Calculated properties

crystal & space group & system & theory & result \\
\hline
α-aluminium oxide & R$\bar{3}$c & zirconium incorporated on the aluminum sublattice (ZrAl), charge 0, spin 1/2, about C1 symmetry, nucleus: Al with 6 O at 1.80 to 2.00 Å, 3.25 Å from the atom with the most spin & HSE06 & ²⁷Al quadrupolar coupling constant -4.50 MHz; quadrupole asymmetry parameter 0.67; spin density integrated over the atom's Voronoi cell 0.006 electrons; l = 0 projected spin population in the atom's PAW sphere 0.002 electrons; N$_{p}$↑ − N$_{p}$↓ in the atom's PAW sphere 0.001 electrons; d contribution to the site's PAW-sphere spin magnetisation 0.002 electrons \\
wurtzite AlN & P63mc & B on Al's site next to a vacancy of Al, charge 0, spin 3/2, about C1 symmetry, nucleus: Al with 4 N at 1.87 to 1.93 Å, 1.93 Å from the atom with the most spin & r²SCAN on HSE06 geometries & ²⁷Al quadrupolar coupling constant 4.31 MHz; spin density integrated over the atom's Voronoi cell -0.003 electrons \\